First-principles data

formula; space group; theory; result
K3NiNp2O9; P-3m1; HSE06; "sizes of the largest moments within atomic spheres (Ni) 1.71 μB; sizes of the largest moments within atomic spheres (Np) 1.07 μB"
YbMnO4; I41/amd; HSE06; "sizes of the largest moments within atomic spheres (Mn) 1.54 μB; sizes of the largest moments within atomic spheres (Yb) 0.99 μB"
PbCuNiF₆; P3̄1c; HSE06; "sizes of the largest moments within atomic spheres (Ni) 1.75 μB; sizes of the largest moments within atomic spheres (Cu) 0.83 μB"
C₃₂H₃₀Cu₂N₆O₆; P1̄; HSE06; sizes of the largest moments within atomic spheres (Cu) 0.70 μB
RbZnMnCl₅; C2/c; HSE06; sizes of the largest moments within atomic spheres (Mn) 4.43 μB
BaCuRuF7; Cc; HSE06; "sizes of the largest moments within atomic spheres (Cu) 0.81 μB; sizes of the largest moments within atomic spheres (Ru) 0.64 μB"
RbNi(SeO₄)₂; R3̄; HSE06; sizes of the largest moments within atomic spheres (Ni) 0.95 μB
Li₃CoFeO₅; C2/m; HSE06; "sizes of the largest moments within atomic spheres (Fe) 3.33 μB; sizes of the largest moments within atomic spheres (O) 0.20 μB"
Y₄U₂O₁₁; C2; HSE06; sizes of the largest moments within atomic spheres (U) 0.88 μB
Rb₂YbCuCl₆; Fm3̄m; HSE06; sizes of the largest moments within atomic spheres (Yb) 0.97 μB
Co₂As₂O₇; P1; HSE06; sizes of the largest moments within atomic spheres (Co) 2.64 μB
SrCuMgF6; P-31c; HSE06; sizes of the largest moments within atomic spheres (Cu) 0.83 μB